Simulation summary

- pristine W(110), reaction Hf(NMe2)4 → Hf(NMe2)3* + NMe2* (Hf(NMe2)4 = tetrakis(dimethylamido)hafnium) at a full inhibitor layer of benzenethiol (bound by PhSH → C6H5* + S* + ½ H2; 2.0 per nm²), 1.48 nm² slab cell, gas phase at 10 Pa: transition-state theory on optB88-vdW//r2SCAN+rVV10 (remark: not checked against measurements; the inhibitors move aside, over an unknown barrier; the product can fall back, so it assumes a further step that takes 1 s; with estimated vibrations) log10(net TOF / s⁻¹) at 150 °C, without competing reactions -11.5, log10(net TOF / s⁻¹) at 250 °C, without competing reactions -11.4, log10(net TOF / s⁻¹) at 350 °C, without competing reactions -12.7
- Mn at the Σ5 (210)[001] symmetric tilt grain boundary in fcc Ir, substituted for Ir, areal solute concentration 6.05 atoms/nm²: DFT-LDA magnetic moment at the Mn solute site 3.52 μ_B
- CH2CHCC* on Al/Ir-terminated IrAl(110): r2SCAN+rVV10//rev-vdW-DF2 (remark: the same calculation in rev-vdW-DF2 missed its lab check) formation energy relative to CH4(g) and H2(g) 5.55 eV
- AuAl (P21/m), v_Au, the 2e Au site whose nearest neighbor is Al at 2.59 Å, cell with β = 92°: RPBE + defect scattering theory (remark: not checked against measurements) Δρ_0,avg/c in the dilute limit 7.22 μΩ cm per at.%
- amorphous HfO2 with 6.7 OH per nm², O atom (bonded to H and C, and to Hf of the surface; donating an H bond to O) of intact adsorbed hexafluoroacetylacetone (enol), coverage 0.84 per nm²: r2SCAN+rVV10 (remark: one small patch, and a learned potential made the glass; at best metastable, as a reacted form is lower; a bond of the surface opens) r(O-H) 0.99 angstrom, r(O-C) 1.43 angstrom, d(O–Hf_surf) 2.39 angstrom, H···O distance of the donated hydrogen bond 1.78 angstrom, z − z(top heavy atom of the adsorbate-free surface) -1.1 angstrom
- P42/nmc-phase Hf0.5Zr0.5O2 whose cation sites are 3.12% Ba and whose O sites are 1.56% vacant, the vacancies compensating the dopant, epitaxially strained to the (111) plane of the polar phase at +1% biaxial strain, in its own lowest-energy orientation, single Zr16Hf15BaO63 SQS: GGA-PBEsol (remark: not checked against measurements; the tetragonal cell is distorted, and is tetragonal only on average) calculated bandgap energy (counting any defect levels) 3.73 eV
- amorphous Si3N4 with 4.3 NH2 and 4.3 NH per nm², reaction [CO2]H* + RuO4 → [CO2]ORuO2(OH)* at a full inhibitor layer of HCOOH (bound by HCOOH + NH2* → CHO2* + NH3; 4.3 per nm²), less one molecule per cell,, 1.16 nm² cell, gas at 10 Pa: transition-state theory on r2SCAN+rVV10 (remark: not checked against measurements; its edge-sharing tetrahedra may be unusually reactive; one patch of a glass that a learned potential made; the slab has a lower form; with estimated vibrations) log10(net TOF / s⁻¹) at 150 °C, without competing reactions -0.4, log10(net TOF / s⁻¹) at 250 °C, without competing reactions -0.3, log10(net TOF / s⁻¹) at 350 °C, without competing reactions -0.1
- SnO2 (P42/mnm) with Hf on 2.08% of the Sn sites (5.7×10²⁰ cm⁻³), periodic array of neutral dopants, at the undoped r2SCAN lattice, no spin-orbit coupling: LAK on r2SCAN geometries (remark: not checked against measurements) mean position above E_v of the Hf d level in the conduction band 5.18 eV, Hf d-band minimum in the conduction band (relative to E_V) 5.05 eV, E_max(Hf d level in CB) − E_v 5.38 eV, proportion of states occupied in the conduction-band Hf d level 0.0 %, Hf character of the Hf d level in the conduction band 35 %